At the RPBE//rev-vdW-DF2 level, the reaction N₂H₄* → NH₂NH* + H* on Ru(101̄5) precovered with 1.2 DMPD per nm² (1.69 nm² cell, dmpd: 2,4-dimethylpentadienyl) (remark: the clean surface's cell may differ in width) shows a transition-state destabilisation relative to the clean surface, both energies referenced to the gas (positive = less stable) of 0.27 eV.